Compound & Case & Functional & Remark & Voronoi atomic spin population ρ [electrons] \\
\hline
monoclinic HfO$_{2}$ & Si–W complex (Si$_\text{Hf}$–W$_\text{Hf}$), charge -1, spin 1/2, about C1 symmetry, nucleus: Si with 3 O at 1.67 to 1.70 Å, part of the defect, 4.2 Å from the atom with the most spin & PBEsol on HSE06 geometries & may be spin-contaminated & -0.528 \\
4H-SiC & Sc–Sc complex (Sc$_\text{Si}$–Sc$_\text{Si}$), 4H polytype, charge -1, spin 1/2, on the quasi-cubic site of Si and the quasi-cubic site of Si, about C1 symmetry, nucleus: Si with 4 C at 1.81 to 1.89 Å, 1.81 Å from the atom with the most spin, mean of 2 alike & DD-PBE0 on HSE06 geometries & - & 0.004 \\